Ba3In2O6 (I4/mmm), +2.4% uniaxial strain along [001], other dimensions held by PBEsol → strain energy 4.146 meV per atom, axial stress under uniaxial loading (tensile positive) 3.528 GPa
CeTi₂Ge₂Sb (P4mm, tetragonal) by PBEsol → DOS within ~0.2 eV of EF 1.939 states/eV per atom, spin polarization near the Fermi level 41.74 %, maximum local spin moment 0.697 μ_B